DFT results

r2SCAN run on (0 1 0)-oriented GaLa3Ni3 surface [Cmcm, #63] (remark: on (010), C next to La, H to La and Ni) finished: r2SCAN CH4(g) dissociative chemisorption barrier = 0.658 eV, r2SCAN final-state (FS) energy of CH4 split into neighbouring adsorbates = -0.65 eV, r2SCAN TS energy for CH4 dissociation relative to the gas-phase molecule and clean surface = 0.66 eV
r2SCAN run on (1 2 3)-oriented Fe5GeNi6 surface [Immm, #71] (remark: on (123), C next to Fe, H to Fe and Ni) finished: r2SCAN CH4(g) dissociative chemisorption barrier = 0.839 eV, r2SCAN TS energy for CH4 dissociation relative to the gas-phase molecule and clean surface = 0.84 eV